Ti4MoWSe2Te10 (space group Cm) / HSE12 (remark: doubtful: it includes the strain energy of another functional's geometry) / Ti2MoSeTe5–Ti2WSeTe5 mixing energy (Cm endmembers as reference): 0.171 meV atom⁻¹